{"formula": "rhombohedral TlBi", "sg": "R-3m, #166", "xc": "DFT (r2SCAN)", "calculated energy gap [eV]": 0.00}
{"formula": "hexagonal Ba3WC3", "sg": "P63, #173", "xc": "DFT (r2SCAN)", "remark": "the magnetic order is undecided", "magnetization M [Bohr magnetons per atom]": 0.00}
{"formula": "hexagonal Zn3BeAl8O16 (10-10)", "sg": "P63mc, #186", "xc": "DFT (r2SCAN)", "γ_surf [J m-2]": 2.49}
{"formula": "rhombohedral Sb2O3F3", "sg": "R32, #155", "xc": "DFT (r2SCAN)", "calculated energy gap [eV]": 0.00}